Simulation summary

DFT (PBEsol) gives Ti_3 on the (101) face of α-cristobalite SiO2, single silanol number 4.9 OH/nm² (lowest form found, unreacted with the surface) (remark: the same calculation in r2SCAN+rVV10 missed its lab check; rests on an intact structure that is metastable against reacting with the surface; the flat form isn't level) an energy per atom to break the cluster up completely into isolated adatoms on the surface of 1.81 eV, an energy per atom relative to the bulk metal of 2.66 eV and an energy released per atom on forming the adsorbed cluster from free gas-phase atoms (positive if exothermic) of 3.16 eV.
scalar-relativistic r2SCAN gives a free pair of neutral cobalt and tungsten atoms (lowest electronic state found, classical scattering by the repulsive part of the potential, by centre-of-mass energy) (remark: not checked against measurements) a σ_m at 100 eV of 3.89 Å², a σ_m at 300 eV of 2.60 Å², a σ_m at 1000 eV of 1.54 Å² and a σ_m at 3000 eV of 0.867 Å².
transition-state theory on HSE06-D3(BJ)//r2SCAN+rVV10 predicts that the reaction Hf(NMe2)4 → HfC8H24N4(H2)* (in which the surface's O-H bond parts, with what it took from the surface in brackets; Hf(NMe2)4 = tetrakis(dimethylamido)hafnium) at a full inhibitor layer of (dimethylamino)trimethylsilane (bound by SiMe3(NMe2) + H* → SiC3H9* + C2H7N; 2.7 per nm²), less one molecule per cell, on W native oxide, modeled as a-WO3 with 4.1 OH/nm² (1.46 nm² cell, gas at 10 Pa) (remark: not checked against measurements; an unconfirmed saddle; one patch of a glass that a learned potential made; the product can fall back, so it assumes a further step that takes 1 s; with estimated vibrations) has a log10 of the net turnover frequency in s⁻¹ at 150 °C, neglecting competing reactions of -14.4, a log10 of the net turnover frequency in s⁻¹ at 250 °C, neglecting competing reactions of -15.3 and a log10 of the net turnover frequency in s⁻¹ at 350 °C, neglecting competing reactions of -15.8.
transition-state theory on ωB97M-V//r2SCAN+rVV10 predicts that the reaction O-H* + Ru(dmpd)2 → O-Ru(dmpd)* + Hdmpd (Ru(dmpd)2 = bis(2,4-dimethylpentadienyl)ruthenium) on amorphous HfO2 with 6.7 OH per nm² (1.19 nm² cell, gas at 10 Pa) (remark: r2SCAN+rVV10 missed its lab check on sticking probabilities; an approximate top, which may be no true saddle; one patch of a glass that a learned potential made; the saddle may be that of another motion) has a log10 of the net turnover frequency in s⁻¹ at 150 °C, neglecting competing reactions of -7.0, a log10 of the net turnover frequency in s⁻¹ at 250 °C, neglecting competing reactions of -3.3, a log10 of the net turnover frequency in s⁻¹ at 350 °C, neglecting competing reactions of -2.2 and a log10 of the net turnover frequency in s⁻¹ at 450 °C, neglecting competing reactions of -2.1.
harmonic transition-state theory on RPBE//rev-vdW-DF2 predicts that the reaction CH4* → CH3* + H* on Mo(111) has a 300 °C reverse rate constant per site at unit coverages, log10(k/s⁻¹) of 6.2 and a log10 of the reactive uptake coefficient per gas-surface collision at T = 300 °C of -8.1.
ωB97M-V/C-PCM//B3LYP-D4 predicts that aqueous-phase water attack on the phosphosilicate glass (PSG) model cluster PO(OH)2-OPO(OH)2 with rupture of the P–O bond (3 further explicit waters, in pure water, direct path with no adduct) (remark: this method missed its lab check; the change with temperature is unreliable) has a log₁₀(k_TST/s⁻¹) per bond (pure H₂O, 80 °C) of -3.3 and a log₁₀(k_TST/s⁻¹) per bond (pure H₂O, 160 °C) of -0.3.
PBEsol on rescaled r2SCAN geometries gives the Si-N pair (Si on Al's site and interstitial N) in Al in Fm-3m (108-site supercell, 4.37 Å apart, sharing 1 host neighbour, N beside 4 Al) (remark: not checked against measurements; takes r2SCAN's k-mesh correction, which is too large for this functional) a binding energy of the complex (positive if association is favoured) of -0.017 eV.
r2SCAN+rVV10 predicts that Pca2₁ Hf0.5Zr0.5O2 with 6.25% Al on cation sites, compensated by vacancies on 1.56% of O sites (clamped to the polar phase's (001) plane at 0% biaxial strain, in its own lowest orientation, one quasi-random Hf15Zr15Al2O63 cell) (remark: not checked against measurements) has a short lattice constant of the pseudocubic cell of 5.019 Å, a b_pc (a_pc ≤ b_pc ≤ c_pc) of 5.052 Å and a largest pseudocubic lattice parameter of 5.240 Å.
r2SCAN meta-GGA gives ZrO2 in P42/nmc (tetragonal structure, in shear on (010) along [001], other stresses relaxed) a minimum acoustic wave modulus ρv_min² (5.2% shear strain) of -1.5 GPa.
DFT-LDA gives wurtzite AlN:Hf with 6.25% cation-site substitution and 2.08% of cation sites vacant for charge compensation ((0001) film at 0% biaxial strain, one quasi-random Al44Hf3N48 cell) (remark: not checked against measurements) an a lattice parameter of 3.123 Å and a lattice parameter c of 4.961 Å.
ωB97M-V/SMD//B3LYP-D4 with 12 explicit outer waters gives the aqueous [Cu(OH)(H2O)] complex (linear, singlet) an average summed intrinsic atomic orbital charge of the outer-sphere waters of -0.02 e.
r2SCAN meta-GGA gives interstitial H near the interface of Al2O3 on 4H-SiC(0001) (3.7 Å into the amorphous Al2O3 from interface 1, the Si face, (0001), of 4H-SiC against Al2O3, bonded to 1 O at charge +1, bonded to 2 Al at charge -1) (remark: one site in one model; its depth differs with its charge; the same calculation in HSE06 missed its lab check) a trap energy E_T − E_V for the +1/-1 transition, with E_V of 4H-SiC of 1.76 eV.
HSE06-D3(BJ)//r2SCAN+rVV10 predicts that the reaction O-H* + HfCl4 → O-HfCl3* + HCl at a full inhibitor layer of (dimethylamino)trimethylsilane (bound by SiMe3(NMe2) + H* → SiC3H9* + C2H7N; 2.5 per nm²) on a-Si2N2O with mixed termination (1.7 NH2 + 3.4 OH + 3.4 NH per nm²) (1.18 nm² cell) (remark: not checked against measurements; from a constrained structure, not a true saddle; its edge-sharing tetrahedra may be unusually reactive; one patch of a glass that a learned potential made; the slab has a lower form) has an apparent barrier (transition state vs. separated reactants) of 1.48 eV, a barrier height measured from the adsorbed state of 2.16 eV and a change in transition-state energy due to the inhibitor (inhibited − uninhibited, most favorable site on each) of 2.55 eV.
LAK on r2SCAN geometries gives a Zn atom (bonded to 5 O; 2.89 Å from the defect) at interstitial H (charge -1; as a hydroxyl; nearest metals Zn at 2.3 Å, Zn at 2.3 Å, Zn at 2.6 Å, Zn at 2.7 Å and Zn at 2.9 Å) in amorphous indium-zinc oxide (1:5 In:Zn) (remark: such values missed their lab check; a learned potential made the glass; it may ionize in a larger cell; metals trap two of the electrons, and in HSE06 such forms are almost never as stable as charge +1) a ⁶⁷Zn NQCC (C_Q) of -20.1 MHz.
PBEsol ΔSCF on r2SCAN+rVV10 geometries predicts that an N atom (in C6H17HfN2O; bonded to 2 C and Hf; one of 2 alike) of the adsorbed product of the step O-Hf(NEtMe)3* + H2O → O-Hf(NEtMe)2(OH)* + HNEtMe (earlier: Hf(NEtMe)4 binds at O-H and loses NEtMe as HNEtMe) on (0001)-oriented α-Al2O3 with its surface hydroxylated to 15.3 bridging OH per nm² (coverage 0.73 per nm²) (remark: its lab check passed, but had no case like this; the product may have lower forms) has a N 1s BE (vs. E_vac of the adsorbate-free surface, one-point calibration to experiment) of 401.60 eV.
HSE06 band edges on the r2SCAN+rVV10 line-up predicts that a parallel-plate capacitor of wurtzite-type Al0.86Sc0.14N(0001) with both Cu(111) plates grounded (8 cation planes thick, ordered alloy with zigzag chains of the rarer cation, fcc Cu strained to fit the film, abrupt single-domain model) (remark: this method missed its lab check) has an n-type Schottky barrier with polarisation pointing away from the interface of 2.36 eV, an E_C − E_F at the interface that the polarisation points towards of 2.27 eV, a hole barrier height for polarization directed away from the interface of 2.43 eV and a hole barrier height for polarization directed toward the interface of 2.52 eV.
HSE06 on r2SCAN+rVV10 geometries gives 12.5 cat.% La-doped tetragonal (P42/nmc) ZrO2 with charge-compensating vacancies on 3.12% of the oxygen sites and the dopants filling consecutive cation planes perpendicular to the c axis of the polar phase (stress-free, Zr28La4O62 cell) (remark: the same calculation in r2SCAN+rVV10 missed its lab check; the tetragonal cell is distorted, and is tetragonal only on average) an E − E_mono of -24.2 meV per formula unit.
rev-vdW-DF2 predicts that NbZn16 in Cmcm (remark: not checked against measurements) has a heat of formation of -0.04 eV/atom.
PBEsol on HSE06 geometries gives a vacancy–Mg defect pair (V_O–Mg_In) in bixbyite In2O3 in Ia-3 (charge +2, spin 1/2, on the In site with 6 O at a mean 2.19 Å, about C1 symmetry, nucleus: In with 6 O at 2.11 to 2.27 Å, 2.27 Å from the atom with the most spin) a ¹¹⁵In nuclear quadrupole coupling constant of 147 MHz and a Voronoi spin population of the atom of -0.004 electrons.
rev-vdW-DF2 predicts that SiCl3CH2CHCH2 adsorbed on Si-terminated MnP-type RhSi(011) (axes b < a < c) (remark: this method missed its lab check) has a chemisorption or physisorption energy (negative if bound) of -1.09 eV and a formation energy relative to CH4(g), SiH4(g), HCl(g) and H2(g) of -0.66 eV.
r2SCAN+rVV10 predicts that the band of the Si-H stretch of SiH bonded to three Ge (one mode per cell) at the reacting site after the step Si-H* + Hf(NMe2)4 → Si-Hf(NMe2)3* + HNMe2 on H-passivated Si0.5Ge0.5(100)-2×1 surface with one H atom per dimer atom (1.2 nm² cell) (remark: not checked against measurements; this method's intensities are noisy on Si and Ge, and weak ones by twofold or more; one random arrangement of the alloy; the product may have lower forms) has a surface-normal component of the infrared intensity per cell of 16 km/mol.
r2SCAN+rVV10 gives the reaction Si-O + H2O → Si-OH + H-O of one molecule with one Si-O bond in Al2SiO5 glass (at one 1.6 Å bond picked as typical, with the attacked Si bonded to 4 O, and the leaving O to 2 Si at an angle of 137° to the bond, at the transition state) (remark: a learned potential made the glass; other bonds change too; the attacked bond doesn't fully break; a higher saddle may lie on the way) a net Bader charge of the silicon atom under attack of 3.23 e, an AIM charge on the departing oxygen atom of -1.51 e, a Bader charge of the oxygen from the molecule of -1.49 e and a Bader effective charge of the H atom that undergoes transfer of 0.67 e.
r2SCAN + Kubo-Greenwood on PBEsol geometries predicts that molybdenum atoms randomly occupying hafnium lattice sites in HfN in Fm-3m (2.9 per 100 lattice sites, or 6% of the Hf sites, atoms at rest, averaged over directions) (remark: not checked against measurements) has an electrical resistivity in the T → 0 limit of 27.4 μΩ-cm and a residual resistivity per unit defect concentration of 9.5 μΩ cm per % of sites.
rev-vdW-DF2 predicts that the reaction NH3* → NH2* + H* on Ru(0001) precovered with 0.6 cymene per nm² (1.59 nm² cell, cymene: p-cymene) (remark: this method missed its lab check on clean surfaces' barriers; the clean surface's cell may differ in width) has a coverage-induced shift of the transition-state energy from its clean-surface value, both relative to the gas phase of 0.22 eV.